Computed values

Within r2SCAN+rVV10, Hf$_{0.5}$Zr$_{0.5}$O$_2$:Y,F (P21/c monoclinic) with 12.5% cation-site Y and 6.25% anion-site F (fully relaxed Hf$_{14}$Zr$_{14}$Y$_4$O$_{60}$F$_4$ supercell, one special quasi-random structure) is found to have an angle between the a and c axes of the monoclinic cell (β) of 99.2 ° and a volume/cation of 35.52 Å3.